At the BLYP level, hafnium monosulfide (HfS) (space group #109) shows a lowest optical phonon at the zone centre (negative if imaginary) of 111.2 cm⁻¹.
At the PET-MAD-S 1.6+D3(BJ) (machine-learned potential) level, AgYSrSe3 (space group #63) (remark: without LO-TO splitting) shows a highest zone-center phonon frequency of 196 cm-1.
According to PBEsol, Ta2HfC2 (space group #71) (remark: doubtful: it relaxed to a cell whose proportions differ from the given one's by over 8%) has a density of states within about 0.4 eV of the Fermi level of 0.312 states/eV per atom and a highest zone-centre vibration of the computed cell of 718.5 cm⁻¹.
At the PET-MAD-S 1.6 (machine-learned potential) level, TeSe2 (space group C2) (remark: doubtful: it includes the strain energy of another functional's geometry) shows a formation energy of 0.00 eV/atom.